Calculated properties

- Al(CH3)2BrCl adsorbed on Al-terminated Al3Ti(110): rev-vdW-DF2 d(Br_ads–Al_surf), shortest 2.59 angstrom, d(Cl_ads–Al_surf), shortest 2.42 angstrom, Al–Br bond length in the adsorbate 2.49 angstrom, maximum Al-C bond length within the adsorbate 1.96 angstrom, Al–Cl bond length in the adsorbate 2.32 angstrom